Simulation summary

At the HSE06 level, the (10-1) facet of cryolite-type Na₃AlH₆ (H termination above H, H and Na₃Al, from the bulk band edges) shows an IP of 5.8 eV.
At the HSE06 level, the (010) surface of Ca3Si8P14 (P21/c) (ending in 3 P over 3 Si, from the bulk band edges) shows an IP of 5.4 eV.